DFT results

[r2SCAN+rVV10] silver (111)/SrN₂O₆ (111) (remark: this method failed a lab check: work of separation): work of separation = 0.330 J/m^2
[r2SCAN+rVV10] Pnma NdScO3(100) on Fd-3m Si(110): work of separation = 1.98 J/m^2, minimum interfacial distance = 1.71 Å, interface dipole = -1.69 eV
[r2SCAN+rVV10] t-ZrO₂ (101)/Zr₂N₂S (0001): work of separation = 2.81 J/m^2, minimum interfacial distance = 2.06 Å, interface dipole = 0.396 eV
[r2SCAN+rVV10] Pm-3m ZrIr3(100) on P-6m2 TaN(10-10): work of separation = 3.23 J/m^2, minimum interfacial distance = 2.05 Å, Φ(ZrIr₃) − Φ(TaN) = -0.730 eV
[r2SCAN+rVV10] sodium fluoride (100)/magnesium oxide (100): work of separation = 0.317 J/m^2, minimum interfacial distance = 2.36 Å, interface dipole = -0.766 eV
[r2SCAN+rVV10] platinum (111)/barium germanate (001) (remark: this method failed a lab check: work of separation): work of separation = 1.01 J/m^2
[r2SCAN+rVV10] zinc tin antimonide (110)/Ga₄GeO₈ (001): work of separation = 0.958 J/m^2, minimum interfacial distance = 1.96 Å, interface dipole = -1.28 eV
[r2SCAN+rVV10] ruthenium (0001)/antimony triiodide (0001) (remark: this method failed a lab check: work of separation): work of separation = 1.50 J/m^2
[r2SCAN+rVV10] NbIr₃ (110)/Ta₂Se₃ (101̄): work of separation = 2.00 J/m^2, minimum interfacial distance = 2.35 Å, Φ(NbIr₃) − Φ(Ta₂Se₃) = -0.00293 eV
[r2SCAN+rVV10] bismuth (0001)/zinc pyrovanadate (110) (remark: this method failed a lab check: work of separation): work of separation = 0.407 J/m^2
[r2SCAN+rVV10] potassium sulfide (111)/hexagonal molybdenum ditelluride (0001): work of separation = 0.227 J/m^2, minimum interfacial distance = 3.47 Å, interface dipole = -0.929 eV
[r2SCAN+rVV10] tantalum diarsenide (201̄)/ScPd₃ (110): work of separation = 2.74 J/m^2, minimum interfacial distance = 2.32 Å, Φ(TaAs₂) − Φ(ScPd₃) = 0.887 eV